Simulation summary

BaSiO3–Si interface / dielectric-dependent PBE0 (remark: a learned potential made the glass; this method failed its lab check) / calculated insulator band gap 6.904 eV
Sm0.9Sc0.1O1.5–4H-SiC interface / dielectric-dependent PBE0 (remark: a learned potential made the glass; 4f levels left out) / calculated insulator band gap 5.121 eV
Sr0.6Si0.4O1.02N0.25–GaN interface / dielectric-dependent PBE0 (remark: a learned potential made the glass) / calculated insulator band gap 4.818 eV
GaYO3–3C-SiC interface / dielectric-dependent PBE0 (remark: a learned potential made the glass; this method failed its lab check) / calculated insulator band gap 5.424 eV